[r2SCAN on HSE06 geometries] AlN, nitrogen–gallium complex (N_i–Ga_Al), q = +2, S = 1/2, approximately C1 symmetry: total spin population on the Al atoms = 0.08 electrons, total spin population on the Ga atoms = 0.00 electrons, total spin population on the N atoms = 0.92 electrons
[r2SCAN on HSE06 geometries] α-Al2O3, vacancy–hafnium complex (V_Al–Hf_Al), q = -1, S = 1/2, approximately C1 symmetry: total spin population on the Al atoms = -0.02 electrons, total spin population on the Hf atoms = 0.00 electrons, total spin population on the O atoms = 1.02 electrons